LaAlSi (I41md) by DFT (r2SCAN) => mass density 4.67 g/cm3, energy above the convex hull of competing phases -56 meV atom⁻¹, cohesion energy 4.81 eV per atom, density of states at the Fermi level 0.11 per eV per atom